Computed values

Task: estimate the PET-MAD-S 1.6 (machine-learned potential) result for La2CuAuZn4Ge2 (Amm2).
Answer: bulk modulus 83 GPa

Task: estimate the PBEsol result for CuAg3 (P-6m2).
Answer: bulk modulus 125 GPa

Task: estimate the PBEsol result for ScYN2 (Cmmm).
Answer: bulk modulus 187 GPa

Q: What does PBEsol give for TiTaCSi (Pmm2)?
A: The bulk modulus is 180 GPa.

Q: What does rVV10 give for LiYBr4 (C2/m)?
A: The bulk modulus is 18 GPa.

Q: What does MACE-MPA-0 (machine-learned potential) give for YZrP2 (P4/mmm)?
A: The bulk modulus is 110 GPa.

Task: estimate the PBEsol result for ZrPdCu (I4mm).
Answer: bulk modulus 158 GPa

Task: estimate the PET-OMat-S (machine-learned potential) result for AgHg2InSe4 (Cm).
Answer: bulk modulus 40 GPa